Calculated properties

compound; symmetry; case; method; remark; E_form [eV/atom]; measured
orthorhombic LaSbO₄; Pbcn, No. 60; -; MACE-MPA-0 (machine-learned potential); -; -2.58; -
Rh2O3(II)-type In₂O₃; -; -; DFT (PBE); doubtful: it includes the strain energy of another functional's geometry; -1.47; In2O3 (Ia-3): formation enthalpy -222.47 kcal/mol, or -1.9294 eV/atom (298 K)
cubic ordered AlAs₀.₂₅P₀.₇₅; P4̄3m, No. 215; -; DFT (PBEsol); -; -0.54; -
orthorhombic TiMoTe₄; Pmn2₁, No. 31; 2D sheet, thickness 1 layer; r2SCAN+D3(BJ); -; -0.32; -
monoclinic ZrHf₂CN₂; C2, No. 5; -; DFT (PBEsol); doubtful: it includes the strain energy of another functional's geometry; -1.77; -
orthorhombic WHf₃O₈; C222, No. 21; -; r2SCAN meta-GGA; doubtful: it includes the strain energy of another functional's geometry; -3.25; -
monoclinic ordered GaTe₀.₂₅Se₀.₅S₀.₂₅; Cm, No. 8; -; DFT-LDA; -; -0.51; -
BaSrTiSnO6; F-43m; -; DFT (PBE); doubtful: it includes the strain energy of another functional's geometry; -2.56; -